Computed values

wulfenite (PbMoO₄) / AFQMC on cohesion (with the RPA's size correction) / auxiliary-field QMC cohesive energy E_coh: 5.35 eV atom⁻¹ / correlation fraction of the cohesive energy (E_coh^corr/E_coh): 58 %
AlSbO₄ in Cmmm / AFQMC on cohesion (with the RPA's size correction) / auxiliary-field QMC cohesive energy E_coh: 5.23 eV atom⁻¹ / correlation fraction of the cohesive energy (E_coh^corr/E_coh): 42 %
AgBSe₂ in I-42d / AFQMC on cohesion (with the RPA's size correction) / auxiliary-field QMC cohesive energy E_coh: 3.69 eV atom⁻¹ / correlation fraction of the cohesive energy (E_coh^corr/E_coh): 46 %
SrZn2N2 in P-3m1 / AFQMC on cohesion (with the RPA's size correction) / auxiliary-field QMC cohesive energy E_coh: 3.25 eV atom⁻¹ / correlation fraction of the cohesive energy (E_coh^corr/E_coh): 59 %
AgScS₂ in I4₁md / AFQMC on cohesion (with the RPA's size correction) / auxiliary-field QMC cohesive energy E_coh: 4.56 eV atom⁻¹ / correlation fraction of the cohesive energy (E_coh^corr/E_coh): 37 %
hexagonal Mg₃BN₃ / AFQMC on cohesion (with the RPA's size correction) / auxiliary-field QMC cohesive energy E_coh: 4.59 eV atom⁻¹ / correlation fraction of the cohesive energy (E_coh^corr/E_coh): 35 %
MoAgAsS in P3m1 / AFQMC on cohesion (with the RPA's size correction) / auxiliary-field QMC cohesive energy E_coh: 4.35 eV atom⁻¹ / correlation fraction of the cohesive energy (E_coh^corr/E_coh): 81 %
LiBe₂AlO₄ in R-3m / AFQMC on cohesion (with the RPA's size correction) / auxiliary-field QMC cohesive energy E_coh: 5.90 eV atom⁻¹ / correlation fraction of the cohesive energy (E_coh^corr/E_coh): 27 %
MgMoN2 in P63/mmc / AFQMC on cohesion (with the RPA's size correction) / auxiliary-field QMC cohesive energy E_coh: 5.53 eV atom⁻¹ / correlation fraction of the cohesive energy (E_coh^corr/E_coh): 66 %
LiYTeSe in R3m / AFQMC on cohesion (with the RPA's size correction) / auxiliary-field QMC cohesive energy E_coh: 4.50 eV atom⁻¹ / correlation fraction of the cohesive energy (E_coh^corr/E_coh): 31 %
MgAl2TeSe3 in P1 / AFQMC on cohesion (with the RPA's size correction) / auxiliary-field QMC cohesive energy E_coh: 3.79 eV atom⁻¹ / correlation fraction of the cohesive energy (E_coh^corr/E_coh): 35 %
Li₄Hg₂O₃ in C2/m / AFQMC on cohesion (with the RPA's size correction) / auxiliary-field QMC cohesive energy E_coh: 3.21 eV atom⁻¹ / correlation fraction of the cohesive energy (E_coh^corr/E_coh): 44 %
wurtzite-derived BeSiN₂ / AFQMC on cohesion (with the RPA's size correction) / auxiliary-field QMC cohesive energy E_coh: 5.92 eV atom⁻¹ / correlation fraction of the cohesive energy (E_coh^corr/E_coh): 33 %
BeCN₂ in Pnma / AFQMC on cohesion (with the RPA's size correction) / auxiliary-field QMC cohesive energy E_coh: 5.74 eV atom⁻¹ / correlation fraction of the cohesive energy (E_coh^corr/E_coh): 35 %
NaLiS in P-62m / AFQMC on cohesion (with the RPA's size correction) / auxiliary-field QMC cohesive energy E_coh: 3.31 eV atom⁻¹ / correlation fraction of the cohesive energy (E_coh^corr/E_coh): 32 %
YSc₃O₆ in R3 / AFQMC on cohesion (with the RPA's size correction) / auxiliary-field QMC cohesive energy E_coh: 7.12 eV atom⁻¹ / correlation fraction of the cohesive energy (E_coh^corr/E_coh): 30 %
ilmenite-type MgGeO₃ in R-3 / AFQMC on cohesion (with the RPA's size correction) / auxiliary-field QMC cohesive energy E_coh: 5.17 eV atom⁻¹ / correlation fraction of the cohesive energy (E_coh^corr/E_coh): 38 %
NaLiHgO₂ in Cccm / AFQMC on cohesion (with the RPA's size correction) / auxiliary-field QMC cohesive energy E_coh: 3.05 eV atom⁻¹ / correlation fraction of the cohesive energy (E_coh^corr/E_coh): 49 %
fluorite CdF₂ in Fm-3m / AFQMC on cohesion (with the RPA's size correction) / auxiliary-field QMC cohesive energy E_coh: 3.43 eV atom⁻¹ / correlation fraction of the cohesive energy (E_coh^corr/E_coh): 32 % [experimental value: cohesive energy 229.8 kcal/mol, or 3.322 eV per atom]
glaserite-type K3Na(SeO4)2 in P-3m1 / AFQMC on cohesion (with the RPA's size correction) / auxiliary-field QMC cohesive energy E_coh: 3.79 eV atom⁻¹ / correlation fraction of the cohesive energy (E_coh^corr/E_coh): 51 %
ScBeAlC₂ in P3m1 / AFQMC on cohesion (with the RPA's size correction) / auxiliary-field QMC cohesive energy E_coh: 5.75 eV atom⁻¹ / correlation fraction of the cohesive energy (E_coh^corr/E_coh): 32 %
MgZrO₃ in R3c / AFQMC on cohesion (with the RPA's size correction) / auxiliary-field QMC cohesive energy E_coh: 6.62 eV atom⁻¹ / correlation fraction of the cohesive energy (E_coh^corr/E_coh): 31 %
HgMoSe₂ in R3m / AFQMC on cohesion (with the RPA's size correction) / auxiliary-field QMC cohesive energy E_coh: 3.77 eV atom⁻¹ / correlation fraction of the cohesive energy (E_coh^corr/E_coh): 90 %
Be₂PN₃ in Cmc2₁ / AFQMC on cohesion (with the RPA's size correction) / auxiliary-field QMC cohesive energy E_coh: 5.37 eV atom⁻¹ / correlation fraction of the cohesive energy (E_coh^corr/E_coh): 37 %